BaLi2Na2P2 (space group R-3m, #166) was studied in DFT (PBEsol), where its mean electron mass equals 0.38 electron masses. Within r2SCAN meta-GGA, Zn4HgTe5 (space group I-4, #82) is found to have a mean electron mass of 0.09 electron masses. Within DFT-LDA, CdMgZn3STe4 (space group Cm) is found to have a mean electron mass of 0.09 electron masses. YTl2BiSe3S (space group Pm) was studied in r2SCAN meta-GGA, where its mean electron mass equals 0.22 electron masses.